HISS gives interstitial hydrogen near the interface between nitrided SiO2 and 4H-SiC(11-20) (2.1 Å into the amorphous SiO2 from interface 1, bonded to 1 N at charge +1, bonded to 1 Si at charge -1) (remark: one site in one model; shallow levels aren't counted; its depth differs with its charge) a stable charge with the Fermi level at the VBM of 4H-SiC of 1 e and a stable charge with the Fermi level at the CBM of 4H-SiC of -1 e.